Calculated properties

C4 Mo1 Ta3 W1 in R3m, rhombohedral, spin-restricted | r2SCAN | shear modulus μ: 179 GPa | Young modulus: 454 GPa
Mn2 Th1 in Fd-3m, cubic | r2SCAN | volume per atom: 20.5 Å³/atom